We ran r²SCAN+D4+SOC on HgP2 (mercury phosphide) in #33 (under uniaxial strain of +1.5% in the [001] direction, other dimensions fixed) and found that its calculated band gap is 1.47 eV. We ran DFT (LDA) on YB (yttrium boride) in #166 and found that its calculated band gap is 0.00 eV.